Simulation summary

- Ba$_2$CdB$_2$O$_6$ (C2/m): DFT (PBEsol) ΔE$_f$ -2.52 eV/atom